Calculated properties

We ran ωB97X-D3(BJ) on gaseous Se(NMe2)⁺ (singlet, cation of: (dimethylamido)selenium) and found that its Se-N internuclear distance is 1.698 angstrom.

We ran ωB97X-D3(BJ) on gaseous Se(NH2)(OiPr) (name: amido(isopropoxo)selenium) and found that its Se-N internuclear distance is 1.800 angstrom, its Se-O internuclear distance is 1.794 angstrom and its ∠N–Se–O is 103 degrees.